With r2SCAN meta-GGA, we obtain for tetragonal NbMoMnB2 (111) (P4/mbm, No. 127) a surface energy of 3.16 J m⁻².
With r2SCAN meta-GGA, we obtain for orthorhombic CoNi4Cu (101) (Pmmm, No. 47) a surface energy of 2.06 J m⁻².